{"formula": "WC-type VN", "sg": "P-6m2", "case": "(11-20) surface, 8.1 Å film", "xc": "GGA-PBEsol", "surface energy [J/m2]": 3.69}
{"formula": "rock-salt HfN", "sg": "Fm-3m", "case": "(110) surface, 4.8 Å film", "xc": "GGA-PBEsol", "surface energy [J/m2]": 3.13}
{"formula": "FePd3(110) surface", "sg": "Pmmm", "case": "8.9 Å thin film", "xc": "MACE-MPA-0 (machine-learned potential)", "surface energy [J/m2]": 1.41}
{"formula": "MoNiSi", "sg": "F-43m", "case": "(110) surface, 7.8 Å film", "xc": "GGA-PBEsol", "surface energy [J/m2]": 1.95}